First-principles data

Within DFT-r2SCAN, a sheet of Pt₄SSe₄Te₃ [#6] (2-layer slab) is found to have a theoretical bandgap energy of 0.00 eV.

Within r2SCAN+D3(BJ)-ATM, a (0 0 1)-oriented Ca₅Au₂ surface [#15] (3.8 Å thick layer) is found to have a D(E) averaged from about 0.2 eV below to about 0.2 eV above EF of 0.507 states/eV per atom.

Within GAM, Pt5In3 [Pbam] is found to have an enthalpy of formation of -0.49 eV per atom.

La₄AlIn₃O₄ [#107] was studied in MACE-MPA-0 (machine-learned potential), where its bulk modulus equals 51 GPa.

Within DFT-HSE06, substitutional P on the Te site (next to 1 Bi and 5 Sb) in a sheet of BiSb₃Se₄Te₂ (substitution level 1/4) (remark: doubtful) is found to have a workfunction of 5.92 eV.

Co2NbGe2 [I4/mmm] was studied in DFT-r2SCAN, where its cell volume per atom equals 13.7 Å³/atom.

Within DFT (LDA), Zn4SiGeO8 [I-4] (remark: doubtful: it includes the strain energy of another functional's geometry) is found to have an enthalpy of formation of -2.04 eV per atom.

Mn₃Ir₂Se₈ [#12] was studied in HISS (remark: not the ground state), where its D(E) averaged from about 0.4 eV below to about 0.4 eV above EF equals 0.149 states/eV per atom, its spin polarization near EF equals 97.79 % and its largest on-site spin moment equals 4.689 μ_B.

NaSi₃Ge₃ [#36] was studied in DFT-PBEsol, where its enthalpy of formation equals 0.02 eV per atom.

Sc₂Ga₃AlN₆ [#12] was studied in GW (G0W0 from PBEsol), where its theoretical bandgap energy equals 2.90 eV.

Within DFT-HSE06, substitutional In on the Pd site (site 1 of 2) in TiAl3-type TaPd₃ (substitution level 1/27) is found to have a D(E) averaged from about 0.4 eV below to about 0.4 eV above EF of 0.277 states/eV per atom.

Within DFT-PBEsol, substitutional Re on the Sr site (9-fold site) in n = 2 Ruddlesden–Popper Sr₃Ti₂O₇ (substitution level 1/12) (remark: doubtful: the moment doesn't fit the electron count, so bands are partly filled on this k-mesh) is found to have a total spin moment per cell of 1.222 μ_B and a largest on-site spin moment of 0.529 μ_B.

TiPd₈ [#139] was studied in MEAM (force field) (remark: without LO-TO splitting), where its highest optical phonon frequency at Γ equals 248 cm^-1.

Within TASK, a (112̄0)-oriented Mg₂Cd₃S₅ surface [#166] (7.5 Å thick layer) is found to have an EA of 3.21 eV.

Within optPBE-vdW, a neutral Ba monovacancy in Ba₂Au₃InGa₄ [#115] (cell size N_atoms = 30) is found to have a D(E) averaged from about 0.4 eV below to about 0.4 eV above EF of 0.523 states/eV per atom.

Substitutional Ge on the As site in ZnIn₂SnAs₄ [#121] (substitution level 1/16) was studied in BEEF-vdW (remark: doubtful: it includes the strain energy of another functional's geometry), where its substitution energy E_sub equals 1.01 eV.

A (100) film of K₂MgGeSe₄ (~12 Å thick, indexed on the ordered crystal's axes, outermost Se replaced by S) was studied in DFT-HSE06, where its theoretical min. direct gap equals 3.369 eV.

BaSbAsO₆ [#149] was studied in DFT-PBEsol, where its single-crystal elastic constant C33 equals 126.2 GPa, its single-crystal elastic constant C44 equals 37.05 GPa, its VRH Poisson's ratio equals 0.303, its longitudinal sound velocity vl (polycrystalline) equals 5.515 km s⁻¹, its polycrystalline transverse sound velocity equals 2.931 km s⁻¹ and its Debye temperature from elastic constants equals 398.7 K.

The (100) surface of Ag2Ga2SSe3 [C2] (5.4 Å film) was studied in HISS, where its theoretical min. direct gap equals 2.970 eV.

Substitutional In on the As site in cadmium diarsenide (CdAs₂) [#98] (substitution level 1/16) was studied in DFT-r2SCAN, where its theoretical gap between the highest occupied and lowest unoccupied levels equals 0.000 eV.

A neutral Sb self-interstitial in In₇As₂Sb₅ [#1] (cell size N_atoms = 42) was studied in HSE12s (remark: doubtful), where its total spin moment per cell equals 1 μ_B.

Within PET-MAD-S 1.6 (machine-learned potential), a (1 0 0)-oriented TaIr₂Ga surface [#139] (4.0 Å thick layer) is found to have a surface energy σ of 2.53 J/m².

Cd2Ge2PSb3 [C2] was studied in DFT-PBEsol, where its enthalpy of formation equals 0.04 eV per atom.

Mn₂Fe₃Pt₂Ni₃ [#99] was studied in MACE-MPA-0 (machine-learned potential) (remark: not the ground state), where its cell volume per atom equals 13.0 Å³/atom.